## ordered Ge0.5Si0.5O2 (space group Pmmm)
MACE-MPA-0 (machine-learned potential) results
mean atomic volume: 8.9 Å³/atom